First-principles data

When Mn at the fcc Ir Σ9 (221)[1-10] symmetric tilt GB (substituting on the most open Ir site, one solute atom per 0.89 nm²) is calculated with r²SCAN (remark: this method missed its lab check), the impurity segregation energy with respect to the substitutional position in bulk Ir (negative = attractive) is -0.07 eV.